RbAu₂AsS₄ in No. 23
functional: HSE06 hybrid DFT
ΔHf: -0.42 eV/atom

V₅Se₃S in No. 8
functional: HSE06 hybrid DFT
remark: doubtful: it includes the strain energy of another functional's geometry
ΔHf: -0.84 eV/atom